Simulation summary

[M06-SX] BiSbV₂O₈ [Pnc2, #30] (remark: doubtful: it includes the strain energy of another functional's geometry): enthalpy of mixing ΔH_mix from the Pbcn end members BiVO₄ and SbVO₄ = -1.663 meV atom⁻¹